Calculated properties

DFT (r2SCAN) run on ordered Ta₀.₅Nb₀.₅RhSn (Pm) finished: out-of-plane (⊥ ab) electron effective mass m* = 0.25 m_0, effective electron mass in the b direction = 0.35 m_0, electron effective mass along a = 0.35 m_0
DFT (r2SCAN) run on Na2BrF8 (C2/m) finished: effective mass mn* for electrons 2° away from the c axis = 29 m_0
DFT (r2SCAN) run on Lu2Si2O7 (P-1) finished: electron effective mass in a direction tilted 6 degrees from the perpendicular to the ab plane = 0.46 m_0, conduction-band effective mass at 7° from the a axis = 0.50 m_0, me* at 10° from b = 0.51 m_0
r2SCAN+rVV10 run on CsNpPo₂ (P6₃/mmc) finished: electron effective mass in the ab plane = 0.55 m_0, electron mass parallel to the c-axis = 0.79 m_0
DFT (r2SCAN) run on KNa3(SeO3)2 (P-3) finished: electron effective mass in the ab plane = 1.2 m_0, electron mass parallel to the c-axis = 1.5 m_0
DFT (r2SCAN) run on BaPd3F9 (C2221) finished: electron effective mass along a = 25 m_0
DFT (r2SCAN) run on K2NdP5O15 (Cc) finished: electron effective mass at 10° from the normal to the bc plane = 0.53 m_0, electron effective mass perpendicular to that direction = 0.56 m_0
r2SCAN+U run on LaCrReO₆ (P3̄1c) finished: electron effective mass in the ab plane = 2.6 m_0, electron mass parallel to the c-axis = 2.3 m_0
r2SCAN+U run on Mn₂O(BO₃) (P2₁/c) finished: electron effective mass in a direction tilted 6 degrees from the perpendicular to the ab plane = 6.8 m_0, conduction-band effective mass at 6° from the a axis = 16 m_0, effective electron mass in the b direction = 35 m_0
r2SCAN+rVV10 run on RuBrF₃ (Cmmm) finished: electron effective mass along a = 7.2 m_0, effective electron mass in the b direction = 8.1 m_0, electron mass parallel to the c-axis = 45 m_0
r2SCAN+U run on Cs₂CrP₃O₁₀ (P2₁/c) finished: electron mass parallel to the c-axis = 20 m_0, effective electron mass in the b direction = 49 m_0
r2SCAN+rVV10 run on RbKNa2Br4 (P2/m) finished: out-of-plane (⊥ ab) electron effective mass m* = 0.36 m_0, electron effective mass along a = 0.36 m_0, effective electron mass in the b direction = 0.37 m_0
DFT (r2SCAN) run on NaAtO₃ (Pnma) finished: effective electron mass in the b direction = 1.0 m_0, electron effective mass along a = 1.6 m_0, electron mass parallel to the c-axis = 2.0 m_0
r2SCAN+rVV10 run on ZnBeTe₂ (Pna2₁) finished: effective electron mass in the b direction = 0.25 m_0, electron mass parallel to the c-axis = 0.68 m_0, electron effective mass along a = 1.1 m_0
DFT (r2SCAN) run on SrYPuO6 (P-31c) finished: electron effective mass in the ab plane = 16 m_0, electron mass parallel to the c-axis = 27 m_0
DFT (r2SCAN) run on Na₄Pa₃NpN₈ (R3̄m) finished: electron effective mass in the ab plane = 4.7 m_0, electron mass parallel to the c-axis = 23 m_0